Simulation summary

Compound	Space group	System	Theory	Result
CaVF4	I41md	-	r²SCAN+U	Curie temperature (Tc) 2.3 K; molecular-field ordering temperature 3.5 K; Curie–Weiss temperature 3.5 K; bandwidth of spin-wave excitations 1.2 meV; quadratic spin-wave dispersion coefficient 1.6 meV Å²; exchange stiffness coefficient 0.02 pJ/m
CsPbAcSe3	P21/m	-	r²SCAN+rVV10	EFG tensor eigenvalue Vzz for Ac 11.6 ×10²¹ V/m²; Ac-site field-gradient asymmetry parameter 0.35
NiSiF6·6H2O	R-3	-	HSE	calculated direct band gap 6.79 eV
Nb6FeRh	Pm-3	-	r²SCAN	shear elastic modulus 82.7 GPa; Young's modulus E 217 GPa; negative ratio of transverse to axial strain 0.31; ρ 8.82 g/cm3; bulk modulus (K) 193 GPa; Ranganathan–Ostoja-Starzewski anisotropy index 0.68
La2AuZnGe2	Pmm2	-	r²SCAN	lanthanum 5d density of states at the Fermi energy per eV per lanthanum atom 1.03; lanthanum 4f density of states at the Fermi energy per eV per lanthanum atom 0.069; gold 5d density of states at the Fermi energy per eV per gold atom 0.083; zinc 3d density of states at the Fermi energy per eV per zinc atom 0.013; germanium 4s density of states at the Fermi energy per eV per germanium atom 0.010; germanium 4p density of states at the Fermi energy per eV per germanium atom 0.17
KAg2AsO4	I-42m	-	r²SCAN	average electron effective mass 0.34 m_e
Ba3Y2H2O5	Imm2	-	r²SCAN	incompressibility 67 GPa
MnPaSe3	Cmcm	-	r²SCAN	formation energy relative to the convex hull 0.0 meV/atom; energy of cohesion 4.80 eV atom⁻¹; ρ 7.50 g/cm3; E_form (SOC) -1.362 eV atom⁻¹
La2PtAl	Amm2	-	r²SCAN	L* 80; CIELAB a* (+ red, − green) 0.00; CIELAB b* 6; C*ab 6
CaRuSn2	Cmcm	-	r²SCAN	L* 72; CIELAB a* (+ red, − green) 2; CIELAB b* 0.00; C*ab 2
V6O13	Cm	-	r²SCAN+U	μ_0M_s 0.21 T; spin polarization at EF 100 %
Y2PdSi3	P6/mmm	-	r²SCAN	plasma energy ħω_p 3.44 eV; r.m.s. Fermi speed 5.08 ×10⁵ m/s; electrical resistivity times electron MFP 22.0 ×10⁻¹⁶ Ω m²; min. plasma freq. 3.29 eV; highest plasma frequency ωp in any direction 3.52 eV; ρλ product along the best axis 21.5 ×10⁻¹⁶ Ω m²
La6N5F	C2/m	-	r²SCAN	R(450 nm) 18 %; R(550 nm) 14 %; R(633 nm) 7 %; R(650 nm) 5 %
Tb2Se3	Pnma	-	r²SCAN	electron effective mass along b 0.35 m_e; electron effective mass along c 0.45 m_e; effective electron mass in the a direction 0.52 m_e
Sr6Cu3N5	P42mc	-	GW (G0W0@r²SCAN)	Z_VBM 0.69; QP weight at the CBM 0.77
Ca3Cu2Sb3	Cmcm	121Sb Mössbauer resonance	r²SCAN	average isomer shift relative to InSb 1.01 mm/s
K2Ag2TiTe4	C222	-	r²SCAN+rVV10 shifted to the HSE06 gap	refractive index n (λ → ∞) 2.64; optical permittivity ε_opt 6.98; n at 589 nm 3.32; long-wavelength Δn 0.100; Δn at 589 nm 0.328; optical absorption edge at 1 μm⁻¹ (direct transitions only) 1.85 eV
SrCaCu2H6	C2/c	-	r²SCAN	average Bader volume per Sr atom 19.0 Å3; average Bader volume per Ca atom 13.3 Å3; average Bader volume per Cu atom 17.4 Å3; average Bader volume per H atom 8.9 Å3
Tm3U2O10	C2/m	-	r²SCAN+U	width of the fully spin-polarized energy window below the VBM 1.37 eV; fully spin-polarised energy range at the bottom of the conduction band 0.93 eV
Y3IrAl3Si2	P-62m	-	r²SCAN	average QTAIM charge of Y 1.60 e; average QTAIM charge of Ir -4.28 e; average QTAIM charge of Al 1.41 e; average QTAIM charge of Si -2.37 e
BaIr(PO4)2	C2/m	-	r²SCAN	bulk-to-shear modulus ratio 1.93; longitudinal speed of sound 4.88 km/s; transverse sound velocity 2.70 km/s; average acoustic velocity 3.01 km/s; Debye temperature 375 K; lower limit of lattice thermal conductivity 1.0 W/mK
Hf2Rh3Sn	P-3m1	-	r²SCAN	wavelength of the dip in reflectivity 520 nm; reflectance at the local minimum of the reflection spectrum 37 %
CsErCdTe3	Cmcm	-	r²SCAN+rVV10	Cs 5p orbital occupancy per atom 6.0; Cs 5p-band center vs. VBM (occupied states) -8.59 eV; Er 5d orbital occupancy per atom 1.9; Cd 4d orbital occupancy per atom 10; Cd 4d-band center vs. VBM (occupied states) -8.58 eV; Te 5s orbital occupancy per atom 1.8
CaCdSbI	R-3m	-	r²SCAN+rVV10	in-plane (ab) hole effective mass 0.44 m_e; c-axis hole effective mass 40 m_e
Bi12CoO20 sillenite	-	-	r²SCAN+U	atomic volume 16.0 Å³/atom
La2NiSb2	P63/mmc	-	r²SCAN+rVV10	atomic volume 27.8 Å³/atom
Ba2ZnBiP	P21/m	-	r²SCAN+rVV10	average Bader volume per Ba atom 30.6 Å3; average Bader volume per Zn atom 21.6 Å3; average Bader volume per Bi atom 53.6 Å3; average Bader volume per P atom 36.3 Å3
TiCoRuAl	F-43m	-	r²SCAN	first-neighbor distance r(Co–Al) 2.56 Å; first-neighbor distance r(Ti–Co) 2.56 Å; first-neighbor distance r(Ti–Ru) 2.56 Å
ScNiPd	C2/m	-	r²SCAN	atomic volume 14.9 Å³/atom
Ba5P4	Pnma	-	r²SCAN+rVV10 shifted to the HSE06 gap	refractive index na at 589 nm 3.53; refractive index n along [010] at λ = 589 nm 3.72; refractive index n in the crystallographic c direction at λ = 589 nm 3.77
CdIrBr6	C2/m	-	HSE	calculated direct band gap 1.11 eV
Ni3Au3Te8	R-3m	-	r²SCAN+rVV10	average QTAIM charge of Ni 0.13 e; average QTAIM charge of Au -0.32 e; average QTAIM charge of Te 0.07 e